Calculated properties

tetragonal RbNaLi2S2 [P4mm]
functional: TASK
remark: doubtful
harmonic mean of the directional hole effective masses: 1.315 m_0

monoclinic NiC2N2SeS [Cm]
functional: LDA+U
harmonic mean of the directional hole effective masses: 0.682 m_0
maximum site-projected spin moment: 1.526 μB
mixing energy relative to NiC2N2S2 and NiC2N2Se2 in the C2/m structure: 2.698 meV per atom

monoclinic Sb4Te4SeS [P2/m]
functional: r2SCAN+D3(BJ)
remark: doubtful: the gap is so narrow that the bands may be inverted
harmonic mean of the directional hole effective masses: 0.097 m_0

triclinic Hf2Se4IBr3 [P1]
functional: rVV10
remark: doubtful
harmonic mean of the directional hole effective masses: 1.457 m_0

Ca2PdH4 [I4/mmm]
functional: LAK
harmonic mean of the directional hole effective masses: 0.978 m_0

Ca2SbH [P4/nmm]
functional: DFT (r2SCAN)
harmonic mean of the directional hole effective masses: 0.465 m_0

BeCd3Se4 [I-42m]
functional: mBJ
harmonic mean of the directional hole effective masses: 0.439 m_0

rhombohedral AgBa2TlI6 [R3]
functional: PBEsol+D3
harmonic mean of the directional hole effective masses: 0.937 m_0

monoclinic LiAg2In3O6 [C2/m]
functional: DFT (r2SCAN)
harmonic mean of the directional hole effective masses: 1.532 m_0

cubic BaAsO3 [Fm-3m]
functional: DFT (PBEsol)
harmonic mean of the directional hole effective masses: 0.626 m_0
modulus of rigidity (Hill average): 81.08 GPa
E_VRH: 205.9 GPa
Voigt-Reuss-Hill Poisson ratio ν_VRH: 0.270
polycrystalline longitudinal sound velocity: 6.196 km s⁻¹

monoclinic BaRuCdH6 [Cm]
functional: DFT (r2SCAN)
remark: doubtful
harmonic mean of the directional hole effective masses: 2.157 m_0

As2OSeS [P1]
functional: r2SCAN+D4
remark: doubtful
harmonic mean of the directional hole effective masses: 0.440 m_0

tetragonal AgCuZnSiTe4 [I-4]
functional: HISS
harmonic mean of the directional hole effective masses: 0.267 m_0
modulus of rigidity (Hill average): 23.01 GPa
E_VRH: 59.98 GPa
elastic tensor component C11: 70.52 GPa
elastic tensor component C12: 38.06 GPa
elastic tensor component C13: 41.94 GPa

tetragonal Rb2BaMgSb2 [P-4m2]
functional: DFT (r2SCAN)
harmonic mean of the directional hole effective masses: 2.387 m_0

rhombohedral HgGeF6 [R-3]
functional: PBEsol+D3
harmonic mean of the directional hole effective masses: 2.748 m_0
modulus of rigidity (Hill average): 16.60 GPa
E_VRH: 44.06 GPa
elastic tensor component C11: 65.38 GPa
elastic tensor component C12: 23.70 GPa

trigonal ZrGeC2 [P3m1]
functional: DFT (r2SCAN)
remark: doubtful
harmonic mean of the directional hole effective masses: 0.934 m_0